Calculated properties

compound & space group & method & result \\
\hline
HfAuAl & No. 216 & DFT-r2SCAN & mass per unit volume 10.95 g/cc; atomization energy per atom 5.06 eV atom⁻¹ \\
Na₂CoS₂ & No. 115 & DFT-r2SCAN & mass per unit volume 2.97 g/cc; ΔE vs. competing phases 86 meV per atom; atomization energy per atom 3.46 eV atom⁻¹ \\